Relaxed structures from a DFT study of the reaction O-H* + AsCl3 → O-AsCl2* + HCl (first ligand exchange) on hydroxylated monoclinic HfO2(-111), with 2.3 terminal OH and 2.3 bridging OH per nm²

They can include metastable forms, forms that only their symmetry keeps from distorting, and reference structures, such as a clean host or a free molecule. Many lattices were held, and may come from another functional. Learned potentials proposed many of the starting structures, and made any amorphous part.

A slab (1 As, 3 Cl, 12 H, 36 Hf and 78 O atoms), relaxed in r2SCAN+rVV10 with the first 45 atoms held:
130
Lattice="11.8704 0 0 -4.9449 11.0328 0 0 0 27.5" pbc="T T F"
H 5.751 0.775 6.004
H 0.148 4.439 6
H 6.411 8.122 6.001
O 6.536 0.742 6.556
O 0.933 4.409 6.553
O 7.196 8.091 6.554
H 7.313 2.317 6.789
H 1.708 5.995 6.787
H -3.897 9.674 6.787
O 7.827 3.063 7.194
O 2.221 6.74 7.193
O -3.384 10.418 7.194
O 10.59 0.437 7.717
O 4.985 4.115 7.717
O -0.62 7.793 7.717
O 4.18 0.523 7.891
O -1.425 4.201 7.891
O 4.84 7.878 7.891
O 1.743 1.992 8.309
Hf 9.5 2.307 8.263
O 8.008 5.67 8.308
Hf 3.895 5.984 8.263
O 2.403 9.348 8.307
Hf -1.71 9.662 8.263
Hf 6.26 0.164 8.485
O 8.253 0.694 8.528
Hf 3.756 2.563 8.468
Hf 0.655 3.841 8.484
O 2.648 4.372 8.528
Hf -1.849 6.241 8.467
Hf 6.92 7.519 8.484
O -2.957 8.05 8.527
Hf 4.416 9.918 8.467
Hf 0.508 0.409 8.787
Hf 6.774 4.087 8.787
Hf 1.168 7.764 8.787
O 5.817 2.116 9.188
O 0.213 5.793 9.187
O 6.478 9.47 9.187
O -0.556 2.245 9.378
O 5.71 5.923 9.378
O 0.104 9.6 9.378
O 8.502 3.201 9.728
O 2.897 6.879 9.728
O -2.708 10.556 9.728
O 3.699 2.763 10.431
O -1.913 6.437 10.431
O 4.364 10.118 10.441
O 6.61 0.146 10.793
O 1.004 3.825 10.776
O 7.272 7.519 10.795
O 0.21 0.289 10.945
O 6.47 3.975 10.931
O 0.861 7.662 10.939
Hf 5.495 1.978 11.29
Hf -0.113 5.651 11.285
Hf 6.147 9.339 11.296
Hf -0.267 2.275 11.543
Hf 5.991 5.956 11.538
O 4.221 0.416 11.609
O -1.38 4.082 11.615
O 4.886 7.771 11.625
Hf 0.383 9.641 11.59
O 9.627 1.668 11.674
Hf 8.513 3.474 11.745
O 4.02 5.372 11.67
Hf 2.893 7.183 11.746
O -1.6 9.039 11.682
Hf -2.687 10.862 11.755
Hf 8.352 0.112 11.998
Hf 2.755 3.807 11.97
Hf -2.849 7.464 11.978
O 1.77 1.803 12.347
O 8.031 5.455 12.334
O 2.422 9.159 12.356
O 7.234 1.945 12.504
O 1.626 5.641 12.478
O -3.969 9.312 12.556
O 4.565 3.026 12.823
O -1.072 6.672 12.82
O 5.214 10.34 12.863
O -0.287 2.515 13.572
O 5.998 6.218 13.576
O 0.359 9.901 13.619
O 8.792 3.511 13.913
O 3.183 7.199 13.907
O -2.393 10.904 13.937
O 2.426 3.701 14.041
O -3.228 7.294 14.068
O 3.089 11.017 14.087
Hf 1.467 1.695 14.505
Hf 7.758 5.333 14.46
Hf 2.084 9.055 14.509
O -0.011 5.043 14.702
Hf -3.58 9.293 14.722
O 5.586 1.405 14.787
Hf 7.581 1.912 14.831
Hf 4.503 3.25 14.781
Hf 1.969 5.604 14.8
Hf -1.117 6.861 14.78
O 6.296 8.726 14.838
Hf 5.161 10.561 14.825
O 0.262 0.068 15.008
Hf -1.261 3.454 15.037
O 6.525 3.783 15.043
Hf 4.959 7.156 14.996
O 0.89 7.433 14.994
Hf -0.644 10.872 15.19
O -1.575 8.837 15.255
O 9.672 1.554 15.398
O 4.054 5.279 15.426
O 3.262 1.784 15.475
O 3.923 9.011 15.543
O -2.347 5.317 15.551
O 0.413 2.711 16.084
O 6.647 6.374 16.13
O 1.118 10.059 16.093
H 0.929 3.46 16.498
H 1.613 10.782 16.556
O 1.67 4.99 16.711
H 7.458 7.675 16.708
O 7.336 1.346 16.758
O 8.046 8.488 16.798
H 6.561 5.764 16.876
H 8.119 1.314 17.316
H 2.426 4.957 17.305
Cl -1.801 10.801 17.463
As -2.661 8.299 18.208
Cl 8.422 6.219 18.74
Cl -3.873 9.34 19.688

A slab (1 As, 3 Cl, 12 H, 36 Hf and 78 O atoms), relaxed in r2SCAN+rVV10 with the first 45 atoms held:
130
Lattice="11.8704 0 0 -4.9449 11.0328 0 0 0 27.5" pbc="T T F"
H 5.751 0.775 6.004
H 0.148 4.439 6
H 6.411 8.122 6.001
O 6.536 0.742 6.556
O 0.933 4.409 6.553
O 7.196 8.091 6.554
H 7.313 2.317 6.789
H 1.708 5.995 6.787
H -3.897 9.674 6.787
O 7.827 3.063 7.194
O 2.221 6.74 7.193
O -3.384 10.418 7.194
O 10.59 0.437 7.717
O 4.985 4.115 7.717
O -0.62 7.793 7.717
O 4.18 0.523 7.891
O -1.425 4.201 7.891
O 4.84 7.878 7.891
O 1.743 1.992 8.309
Hf 9.5 2.307 8.263
O 8.008 5.67 8.308
Hf 3.895 5.984 8.263
O 2.403 9.348 8.307
Hf -1.71 9.662 8.263
Hf 6.26 0.164 8.485
O 8.253 0.694 8.528
Hf 3.756 2.563 8.468
Hf 0.655 3.841 8.484
O 2.648 4.372 8.528
Hf -1.849 6.241 8.467
Hf 6.92 7.519 8.484
O -2.957 8.05 8.527
Hf 4.416 9.918 8.467
Hf 0.508 0.409 8.787
Hf 6.774 4.087 8.787
Hf 1.168 7.764 8.787
O 5.817 2.116 9.188
O 0.213 5.793 9.187
O 6.478 9.47 9.187
O -0.556 2.245 9.378
O 5.71 5.923 9.378
O 0.104 9.6 9.378
O 8.502 3.201 9.728
O 2.897 6.879 9.728
O -2.708 10.556 9.728
O 3.699 2.763 10.433
O -1.91 6.44 10.431
O 4.361 10.119 10.438
O 6.61 0.148 10.789
O 1.006 3.824 10.778
O 7.27 7.512 10.789
O 0.209 0.294 10.94
O 6.471 3.975 10.934
O 0.863 7.66 10.938
Hf 5.494 1.979 11.293
Hf -0.111 5.651 11.285
Hf 6.147 9.338 11.294
Hf -0.268 2.276 11.545
Hf 5.992 5.956 11.541
O 4.223 0.415 11.613
O -1.379 4.085 11.611
O 4.885 7.77 11.621
Hf 0.386 9.639 11.573
O 9.627 1.674 11.674
Hf 8.513 3.482 11.748
O 4.019 5.368 11.671
Hf 2.898 7.18 11.748
O -1.594 9.039 11.683
Hf -2.691 10.858 11.753
Hf 8.355 0.116 11.992
Hf 2.756 3.803 11.974
Hf -2.85 7.468 11.976
O 8.034 5.464 12.34
O 1.769 1.798 12.351
O 2.421 9.157 12.355
O 7.237 1.947 12.503
O 1.63 5.635 12.486
O -3.973 9.311 12.526
O 4.557 3.022 12.828
O -1.065 6.676 12.822
O 5.21 10.35 12.854
O -0.285 2.527 13.574
O 5.994 6.213 13.578
O 0.361 9.897 13.607
O 8.801 3.52 13.915
O 3.192 7.201 13.91
O -2.396 10.892 13.941
O 2.427 3.682 14.055
O -3.203 7.314 14.069
O 3.087 11.016 14.084
Hf 1.466 1.695 14.504
Hf 7.75 5.343 14.473
Hf 2.103 9.047 14.507
O 5.586 1.397 14.746
O -0.009 5.05 14.71
Hf -3.612 9.291 14.739
Hf 7.585 1.92 14.822
Hf 4.499 3.238 14.79
Hf 1.98 5.603 14.798
Hf -1.105 6.861 14.779
O 6.272 8.737 14.786
Hf 5.15 10.567 14.819
O 0.248 0.084 14.993
Hf -1.262 3.458 15.044
O 6.516 3.779 15.003
Hf 4.978 7.151 15.017
O 0.898 7.434 14.994
Hf -0.614 10.864 15.133
O -1.556 8.863 15.321
O 9.664 1.564 15.396
O 4.061 5.266 15.406
O 3.263 1.742 15.516
O -2.342 5.335 15.555
O 3.923 9.01 15.551
O 0.419 2.711 16.087
O 6.679 6.374 16.126
O 1.11 10.054 16.086
H 0.934 3.461 16.498
H 7.185 7.138 16.488
H 1.616 10.79 16.531
O 7.29 1.299 16.723
O 1.685 4.99 16.71
O -3.8 8.717 16.758
H 2.441 4.962 17.304
H 7.998 1.382 17.369
H 6.954 5.258 17.422
Cl -1.673 10.784 17.655
As -2.414 8.583 17.776
Cl 7.392 4.468 18.382
Cl -3.447 8.83 19.696

A slab (1 As, 3 Cl, 12 H, 36 Hf and 78 O atoms), relaxed in r2SCAN+rVV10 with the first 45 atoms held:
130
Lattice="11.8704 0 0 -4.9449 11.0328 0 0 0 27.5" pbc="T T F"
H 5.751 0.775 6.004
H 0.148 4.439 6
H 6.411 8.122 6.001
O 6.536 0.742 6.556
O 0.933 4.409 6.553
O 7.196 8.091 6.554
H 7.313 2.317 6.789
H 1.708 5.995 6.787
H -3.897 9.674 6.787
O 7.827 3.063 7.194
O 2.221 6.74 7.193
O -3.384 10.418 7.194
O 10.59 0.437 7.717
O 4.985 4.115 7.717
O -0.62 7.793 7.717
O 4.18 0.523 7.891
O -1.425 4.201 7.891
O 4.84 7.878 7.891
O 1.743 1.992 8.309
Hf 9.5 2.307 8.263
O 8.008 5.67 8.308
Hf 3.895 5.984 8.263
O 2.403 9.348 8.307
Hf -1.71 9.662 8.263
Hf 6.26 0.164 8.485
O 8.253 0.694 8.528
Hf 3.756 2.563 8.468
Hf 0.655 3.841 8.484
O 2.648 4.372 8.528
Hf -1.849 6.241 8.467
Hf 6.92 7.519 8.484
O -2.957 8.05 8.527
Hf 4.416 9.918 8.467
Hf 0.508 0.409 8.787
Hf 6.774 4.087 8.787
Hf 1.168 7.764 8.787
O 5.817 2.115 9.188
O 0.213 5.793 9.187
O 6.478 9.47 9.187
O -0.555 2.245 9.378
O 5.71 5.923 9.378
O 0.105 9.6 9.378
O 8.502 3.201 9.728
O 2.897 6.879 9.728
O -2.708 10.556 9.728
O 3.699 2.767 10.439
O -1.904 6.445 10.434
O 4.361 10.123 10.434
O 6.608 0.155 10.785
O 1.009 3.828 10.786
O 7.273 7.508 10.784
O 0.205 0.297 10.935
O 6.47 3.974 10.939
O 0.865 7.653 10.941
Hf 5.485 1.983 11.303
Hf -0.112 5.654 11.291
Hf 6.153 9.337 11.293
Hf -0.273 2.28 11.531
Hf 5.998 5.957 11.54
O 4.224 0.411 11.615
O -1.384 4.09 11.612
O 4.885 7.77 11.611
Hf 0.391 9.638 11.559
O 9.619 1.685 11.669
O 4.021 5.361 11.677
Hf 2.906 7.176 11.748
O -1.584 9.036 11.682
Hf 8.507 3.492 11.753
Hf -2.692 10.846 11.752
Hf 8.355 0.12 11.98
Hf 2.766 3.793 11.992
Hf -2.85 7.47 11.984
O 1.759 1.792 12.344
O 8.036 5.472 12.346
O 2.426 9.159 12.338
O 7.228 1.946 12.514
O 1.634 5.625 12.507
O -3.967 9.311 12.504
O -1.058 6.676 12.839
O 5.208 10.369 12.837
O 4.547 2.997 12.865
O -0.294 2.533 13.565
O 5.996 6.222 13.564
O 0.376 9.892 13.597
O 8.79 3.522 13.918
O 3.193 7.217 13.901
O -2.393 10.898 13.941
O 2.42 3.651 14.083
O -3.187 7.327 14.076
O 3.083 11.014 14.075
Hf 1.438 1.684 14.471
Hf 7.73 5.364 14.499
Hf 2.13 9.037 14.492
O -0.01 5.057 14.746
O 6.262 8.757 14.717
O 5.554 1.395 14.809
Hf 7.571 1.92 14.803
Hf 1.983 5.611 14.777
Hf -1.114 6.878 14.803
Hf -3.614 9.283 14.79
Hf 5.15 10.569 14.801
Hf 4.487 3.238 14.855
O 0.238 0.098 14.996
Hf -1.28 3.468 15.029
O 6.504 3.775 14.983
Hf 5.005 7.165 15.016
O 0.903 7.436 14.994
Hf -0.603 10.8 15.112
O 9.657 1.572 15.394
O 4.052 5.281 15.353
O -1.547 8.885 15.371
O 3.187 1.689 15.615
O -2.348 5.331 15.566
O 3.935 9.017 15.555
O 0.406 2.713 16.092
O 6.673 6.397 16.085
O 1.145 10.032 16.074
H 0.918 3.491 16.451
H 7.189 7.144 16.493
H 1.64 10.779 16.506
O 7.335 1.304 16.727
O 1.74 4.965 16.712
O 7.959 8.717 16.72
H 2.549 4.991 17.234
H 8.137 1.267 17.256
H -3.132 8.696 17.284
Cl 4.728 3.182 17.704
Cl -1.122 10.916 17.867
As 2.898 1.936 17.987
Cl 2.963 2.015 20.197

A slab (1 As, 3 Cl, 12 H, 36 Hf and 78 O atoms), relaxed in r2SCAN+rVV10 with the first 45 atoms held:
130
Lattice="11.8704 0 0 -4.9449 11.0328 0 0 0 27.5" pbc="T T F"
H 5.751 0.775 6.004
H 0.148 4.439 6
H 6.411 8.122 6.001
O 6.536 0.742 6.556
O 0.933 4.409 6.553
O 7.196 8.091 6.554
H 7.313 2.317 6.789
H 1.708 5.995 6.787
H -3.897 9.674 6.787
O 7.827 3.063 7.194
O 2.221 6.74 7.193
O -3.384 10.418 7.194
O 10.59 0.437 7.717
O 4.985 4.115 7.717
O -0.62 7.793 7.717
O 4.18 0.523 7.891
O -1.425 4.201 7.891
O 4.84 7.878 7.891
O 1.743 1.992 8.309
Hf 9.5 2.307 8.263
O 8.008 5.67 8.308
Hf 3.895 5.984 8.263
O 2.403 9.348 8.307
Hf -1.71 9.662 8.263
Hf 6.26 0.164 8.485
O 8.253 0.694 8.528
Hf 3.756 2.563 8.468
Hf 0.655 3.841 8.484
O 2.648 4.372 8.528
Hf -1.849 6.241 8.467
Hf 6.92 7.519 8.484
O -2.957 8.05 8.527
Hf 4.416 9.918 8.467
Hf 0.508 0.409 8.787
Hf 6.774 4.087 8.787
Hf 1.168 7.764 8.787
O 5.817 2.115 9.188
O 0.213 5.793 9.187
O 6.478 9.47 9.187
O -0.555 2.245 9.378
O 5.71 5.923 9.378
O 0.105 9.6 9.378
O 8.502 3.201 9.728
O 2.897 6.879 9.728
O -2.708 10.556 9.728
O 3.7 2.765 10.438
O -1.903 6.448 10.433
O 4.361 10.129 10.435
O 6.61 0.153 10.786
O 1.009 3.828 10.785
O 7.274 7.511 10.785
O 0.203 0.297 10.935
O 6.47 3.974 10.94
O 0.866 7.653 10.94
Hf 5.489 1.981 11.302
Hf -0.113 5.654 11.291
Hf 6.15 9.339 11.294
Hf -0.274 2.281 11.531
Hf 6 5.958 11.539
O 4.226 0.41 11.615
O -1.386 4.091 11.605
O 4.884 7.77 11.606
Hf 0.392 9.637 11.558
O 9.619 1.685 11.677
O 4.022 5.359 11.678
Hf 2.907 7.173 11.745
O -1.582 9.036 11.684
Hf 8.505 3.492 11.754
Hf -2.692 10.846 11.75
Hf 8.354 0.122 11.99
Hf 2.764 3.791 11.989
Hf -2.85 7.47 11.984
O 1.76 1.79 12.341
O 8.037 5.474 12.343
O 2.428 9.157 12.337
O 7.226 1.947 12.515
O 1.634 5.624 12.505
O -3.966 9.313 12.505
O -1.058 6.675 12.839
O 5.2 10.362 12.842
O 4.545 2.989 12.863
O -0.28 2.555 13.561
O 5.998 6.228 13.563
O 0.382 9.893 13.601
O 8.789 3.535 13.921
O 3.196 7.212 13.896
O -2.384 10.902 13.941
O 2.423 3.651 14.08
O -3.183 7.33 14.077
O 3.068 11.009 14.092
Hf 1.435 1.686 14.466
Hf 7.732 5.367 14.499
Hf 2.141 9.027 14.483
O -0.009 5.057 14.746
O 6.269 8.754 14.725
O 5.552 1.398 14.84
Hf 7.589 1.928 14.821
Hf 4.487 3.242 14.846
Hf 1.982 5.609 14.775
Hf -1.112 6.876 14.803
Hf -3.612 9.283 14.792
Hf 5.15 10.568 14.807
O 0.244 0.097 14.989
Hf -1.281 3.466 15.033
O 6.496 3.78 14.966
Hf 5.009 7.164 15.019
O 0.906 7.435 14.992
Hf -0.602 10.799 15.105
O 9.678 1.554 15.322
O 4.051 5.28 15.353
O -1.54 8.888 15.377
O 3.18 1.692 15.625
O -2.345 5.336 15.567
O 3.935 9.006 15.555
O 0.407 2.711 16.092
O 6.674 6.394 16.089
O 1.158 10.019 16.083
H 0.915 3.494 16.448
H 7.19 7.139 16.498
H 1.687 10.703 16.54
O 1.738 4.961 16.71
O -3.901 8.717 16.722
O 7.464 1.532 16.781
H 2.543 4.996 17.238
H 6.687 1.788 17.288
H -3.118 8.685 17.28
Cl 4.659 3.221 17.735
Cl -1.092 10.936 17.872
As 2.834 1.912 17.957
Cl 2.838 1.991 20.171

A slab (1 As, 3 Cl, 12 H, 36 Hf and 78 O atoms), relaxed in r2SCAN+rVV10 with the first 45 atoms held:
130
Lattice="11.8704 0 0 -4.9449 11.0328 0 0 0 27.5" pbc="T T F"
H 5.751 0.775 6.004
H 0.148 4.439 6
H 6.411 8.122 6.001
O 6.536 0.742 6.556
O 0.933 4.409 6.553
O 7.196 8.091 6.554
H 7.313 2.317 6.789
H 1.708 5.995 6.787
H -3.897 9.674 6.787
O 7.827 3.063 7.194
O 2.221 6.74 7.193
O -3.384 10.418 7.194
O 10.59 0.437 7.717
O 4.985 4.115 7.717
O -0.62 7.793 7.717
O 4.18 0.523 7.891
O -1.425 4.201 7.891
O 4.84 7.878 7.891
O 1.743 1.992 8.309
Hf 9.5 2.307 8.263
O 8.008 5.67 8.308
Hf 3.895 5.984 8.263
O 2.403 9.348 8.307
Hf -1.71 9.662 8.263
Hf 6.26 0.164 8.485
O 8.253 0.694 8.528
Hf 3.756 2.563 8.468
Hf 0.655 3.841 8.484
O 2.648 4.372 8.528
Hf -1.849 6.241 8.467
Hf 6.92 7.519 8.484
O -2.957 8.05 8.527
Hf 4.416 9.918 8.467
Hf 0.508 0.409 8.787
Hf 6.774 4.087 8.787
Hf 1.168 7.764 8.787
O 5.817 2.115 9.188
O 0.213 5.793 9.187
O 6.478 9.47 9.187
O -0.555 2.245 9.378
O 5.71 5.923 9.378
O 0.105 9.6 9.378
O 8.502 3.201 9.728
O 2.897 6.879 9.728
O -2.708 10.556 9.728
O 3.697 2.759 10.436
O -1.908 6.444 10.433
O 4.36 10.119 10.435
O 6.608 0.152 10.786
O 1.005 3.823 10.783
O 7.271 7.505 10.784
O 0.207 0.298 10.937
O 6.472 3.974 10.937
O 0.865 7.657 10.938
Hf 5.49 1.978 11.294
Hf -0.115 5.656 11.289
Hf 6.153 9.334 11.295
Hf -0.27 2.276 11.541
Hf 5.997 5.954 11.542
O 4.224 0.413 11.628
O -1.381 4.089 11.616
O 4.888 7.767 11.623
Hf 0.388 9.637 11.566
O 9.621 1.685 11.669
O 4.017 5.36 11.666
Hf 2.905 7.171 11.744
O -1.586 9.038 11.68
Hf 8.51 3.495 11.752
Hf -2.698 10.846 11.754
Hf 8.36 0.12 11.98
Hf 2.753 3.798 11.98
Hf -2.853 7.473 11.985
O 2.43 9.152 12.342
O 1.767 1.789 12.357
O 8.033 5.473 12.352
O 7.234 1.948 12.511
O 1.63 5.632 12.492
O -3.968 9.308 12.504
O 4.553 3.015 12.838
O -1.059 6.685 12.832
O 5.211 10.372 12.836
O -0.288 2.528 13.572
O 5.978 6.187 13.574
O 0.381 9.892 13.604
O 8.794 3.521 13.916
O 3.191 7.199 13.91
O -2.401 10.873 13.951
O 2.416 3.673 14.064
O -3.185 7.327 14.081
O 3.088 11.006 14.075
Hf 1.455 1.688 14.502
Hf 7.727 5.354 14.509
Hf 2.136 9.03 14.477
O -0.012 5.063 14.72
O 6.255 8.741 14.699
O 5.586 1.388 14.758
Hf 7.589 1.919 14.796
Hf 4.489 3.233 14.799
Hf 1.981 5.606 14.795
Hf -1.119 6.868 14.794
Hf -3.622 9.271 14.817
Hf 5.155 10.562 14.802
O 0.241 0.087 15.001
Hf -1.268 3.467 15.033
O 6.511 3.761 15.017
Hf 5.005 7.149 15.027
O 0.903 7.448 15.013
Hf -0.626 10.867 15.086
O 9.655 1.568 15.395
O 4.047 5.25 15.398
O -1.528 8.876 15.391
O 3.248 1.72 15.531
O -2.344 5.326 15.563
O 3.933 9.008 15.555
O 0.412 2.72 16.089
O 6.675 6.394 16.084
O 1.151 10.043 16.096
H 0.923 3.47 16.496
H 7.186 7.151 16.491
H 1.651 10.829 16.493
O 7.303 1.257 16.711
O 1.677 5.044 16.729
O 7.918 8.68 16.719
H 8.079 1.217 17.279
H 2.455 5.001 17.293
H -3.264 8.638 17.392
As -0.095 8.763 17.828
Cl -1.146 10.796 17.766
Cl -1.654 7.83 19.135
Cl 1.375 9.269 19.36

A slab (1 As, 2 Cl, 11 H, 36 Hf and 78 O atoms), relaxed in r2SCAN+rVV10 with the first 45 atoms held:
128
Lattice="11.8704 0 0 -4.9449 11.0328 0 0 0 27.5" pbc="T T F"
H 5.751 0.775 6.004
H 0.148 4.439 6
H 6.411 8.122 6.001
O 6.536 0.742 6.556
O 0.933 4.409 6.553
O 7.196 8.091 6.554
H 7.313 2.317 6.789
H 1.708 5.995 6.787
H -3.897 9.674 6.787
O 7.827 3.063 7.194
O 2.221 6.74 7.193
O -3.384 10.418 7.194
O 10.59 0.437 7.717
O 4.985 4.115 7.717
O -0.62 7.793 7.717
O 4.18 0.523 7.891
O -1.425 4.201 7.891
O 4.84 7.878 7.891
O 1.743 1.992 8.309
Hf 9.5 2.307 8.263
O 8.008 5.67 8.308
Hf 3.895 5.984 8.263
O 2.403 9.348 8.307
Hf -1.71 9.662 8.263
Hf 6.26 0.164 8.485
O 8.253 0.694 8.528
Hf 3.756 2.563 8.468
Hf 0.655 3.841 8.484
O 2.648 4.372 8.528
Hf -1.849 6.241 8.467
Hf 6.92 7.519 8.484
O -2.957 8.05 8.527
Hf 4.416 9.918 8.467
Hf 0.508 0.409 8.787
Hf 6.774 4.087 8.787
Hf 1.168 7.764 8.787
O 5.817 2.115 9.188
O 0.213 5.793 9.187
O 6.478 9.47 9.187
O -0.555 2.245 9.378
O 5.71 5.923 9.378
O 0.105 9.6 9.378
O 8.502 3.201 9.728
O 2.897 6.879 9.728
O -2.708 10.556 9.728
O 3.699 2.771 10.431
O -1.908 6.448 10.438
O 4.367 10.121 10.438
O 6.612 0.147 10.784
O 1.001 3.834 10.78
O 7.28 7.517 10.798
O 0.209 0.291 10.944
O 6.469 3.975 10.935
O 0.862 7.657 10.942
Hf 5.492 1.98 11.29
Hf -0.12 5.66 11.302
Hf 6.152 9.334 11.293
Hf -0.269 2.281 11.54
Hf 5.997 5.959 11.539
O 4.219 0.416 11.592
O -1.384 4.085 11.614
O 4.886 7.771 11.608
Hf 0.387 9.638 11.562
O 9.626 1.671 11.674
O 4.021 5.367 11.675
O -1.594 9.04 11.695
Hf -2.69 10.865 11.748
Hf 8.51 3.482 11.75
Hf 2.902 7.177 11.75
Hf 8.357 0.112 11.988
Hf 2.752 3.804 11.974
Hf -2.837 7.455 12.003
O 1.764 1.811 12.337
O 8.029 5.462 12.346
O 2.429 9.155 12.347
O 7.231 1.94 12.499
O 1.628 5.635 12.497
O -3.969 9.308 12.546
O 4.546 3.011 12.831
O -1.075 6.659 12.862
O 5.219 10.341 12.859
O -0.284 2.529 13.572
O 5.988 6.23 13.569
O 0.394 9.94 13.583
O 8.792 3.496 13.905
O 3.199 7.208 13.91
O -2.409 10.935 13.912
O 2.419 3.68 14.062
O -3.215 7.305 14.106
O 3.098 11.017 14.082
Hf 1.467 1.709 14.5
Hf 7.732 5.336 14.489
Hf 2.114 9.048 14.497
Hf -3.594 9.307 14.71
O 5.587 1.403 14.755
Hf 7.582 1.919 14.804
Hf 4.49 3.234 14.793
O -0.016 5.064 14.757
Hf 1.971 5.616 14.793
O 6.288 8.751 14.843
Hf 5.159 10.568 14.821
Hf -1.129 6.877 14.857
O 0.262 0.089 15.017
Hf -1.27 3.461 15.037
O 6.503 3.768 14.994
Hf 4.993 7.148 15.026
O 0.895 7.452 14.964
Hf -0.614 10.855 15.093
O -1.564 8.926 15.208
O 9.666 1.56 15.415
O 4.053 5.264 15.4
O 3.259 1.726 15.537
O 9.5 5.283 15.549
O 3.925 9.017 15.557
O 0.414 2.718 16.095
O 6.66 6.342 16.106
O 1.105 10.061 16.077
H 0.928 3.475 16.492
H 7.192 7.052 16.509
H 1.608 10.798 16.514
O 7.309 1.341 16.737
O 1.701 5.015 16.721
O -3.715 8.707 16.8
H 8.107 1.311 17.274
H 2.498 4.97 17.258
Cl -1.065 7.252 17.706
Cl -1.571 10.715 17.751
As -2.714 8.769 18.152

A slab (1 As, 2 Cl, 11 H, 36 Hf and 78 O atoms), relaxed in r2SCAN+rVV10 with the first 45 atoms held:
128
Lattice="11.8704 0 0 -4.9449 11.0328 0 0 0 27.5" pbc="T T F"
H 5.751 0.775 6.004
H 0.148 4.439 6
H 6.411 8.122 6.001
O 6.536 0.742 6.556
O 0.933 4.409 6.553
O 7.196 8.091 6.554
H 7.313 2.317 6.789
H 1.708 5.995 6.787
H -3.897 9.674 6.787
O 7.827 3.063 7.194
O 2.221 6.74 7.193
O -3.384 10.418 7.194
O 10.59 0.437 7.717
O 4.985 4.115 7.717
O -0.62 7.793 7.717
O 4.18 0.523 7.891
O -1.425 4.201 7.891
O 4.84 7.878 7.891
O 1.743 1.992 8.309
Hf 9.5 2.307 8.263
O 8.008 5.67 8.308
Hf 3.895 5.984 8.263
O 2.403 9.348 8.307
Hf -1.71 9.662 8.263
Hf 6.26 0.164 8.485
O 8.253 0.694 8.528
Hf 3.756 2.563 8.468
Hf 0.655 3.841 8.484
O 2.648 4.372 8.528
Hf -1.849 6.241 8.467
Hf 6.92 7.519 8.484
O -2.957 8.05 8.527
Hf 4.416 9.918 8.467
Hf 0.508 0.409 8.787
Hf 6.774 4.087 8.787
Hf 1.168 7.764 8.787
O 5.817 2.115 9.188
O 0.213 5.793 9.187
O 6.478 9.47 9.187
O -0.555 2.245 9.378
O 5.71 5.923 9.378
O 0.105 9.6 9.378
O 8.502 3.201 9.728
O 2.897 6.879 9.728
O -2.708 10.556 9.728
O 3.699 2.778 10.433
O -1.906 6.448 10.437
O 4.368 10.125 10.438
O 6.613 0.149 10.783
O 1.004 3.833 10.782
O 7.281 7.517 10.796
O 0.21 0.292 10.944
O 6.468 3.975 10.936
O 0.862 7.657 10.942
Hf 5.49 1.982 11.291
Hf -0.116 5.658 11.3
Hf 6.151 9.334 11.293
Hf -0.268 2.281 11.54
Hf 5.996 5.96 11.539
O 4.218 0.416 11.586
O -1.382 4.084 11.611
O 4.883 7.772 11.599
Hf 0.389 9.64 11.561
O 9.629 1.672 11.677
Hf 8.511 3.482 11.749
O 4.022 5.368 11.685
O -1.592 9.038 11.697
Hf -2.689 10.862 11.745
Hf 2.9 7.177 11.752
Hf 8.357 0.114 11.988
Hf 2.75 3.806 11.985
Hf -2.838 7.453 11.999
O 1.767 1.81 12.337
O 8.031 5.46 12.343
O 2.429 9.158 12.344
O 7.231 1.942 12.499
O 1.627 5.635 12.499
O -3.969 9.307 12.545
O 4.538 3.003 12.837
O -1.076 6.648 12.859
O 5.22 10.339 12.86
O -0.277 2.534 13.575
O 6.005 6.258 13.564
O 0.397 9.948 13.58
O 8.802 3.497 13.902
O 3.201 7.222 13.913
O -2.405 10.931 13.906
O 2.404 3.676 14.082
O -3.21 7.308 14.103
O 3.103 11.021 14.082
Hf 1.478 1.702 14.491
Hf 7.733 5.338 14.485
Hf 2.119 9.053 14.496
Hf -3.593 9.307 14.706
O 5.596 1.399 14.763
Hf 7.586 1.92 14.806
Hf 4.491 3.231 14.799
O -0.01 5.068 14.795
Hf 1.993 5.629 14.812
Hf -1.128 6.881 14.848
Hf 5.163 10.568 14.823
O 0.889 7.461 14.939
O 6.293 8.754 14.852
O 0.267 0.091 15.016
Hf -1.27 3.465 15.031
O 6.51 3.767 14.983
Hf 4.996 7.147 15.03
Hf -0.609 10.854 15.093
O -1.565 8.928 15.216
O 4.08 5.246 15.327
O 9.676 1.565 15.42
O 3.261 1.712 15.538
O 9.499 5.285 15.547
O 3.93 9.022 15.557
O 0.425 2.711 16.109
O 6.662 6.337 16.105
O 1.105 10.057 16.081
H 0.97 3.411 16.524
H 7.192 7.042 16.517
H 1.61 10.794 16.517
O 7.318 1.337 16.738
O 1.849 5.276 16.785
O -3.712 8.715 16.808
H 8.116 1.306 17.274
H 1.09 5.583 17.29
Cl -1.058 7.238 17.704
Cl -1.565 10.709 17.772
As -2.717 8.779 18.159
